First-principles data

NbS2I2 (space group C2/m, No. 12) | G0W0 with spin-orbit coupling | calculated E_gap: 2.47 eV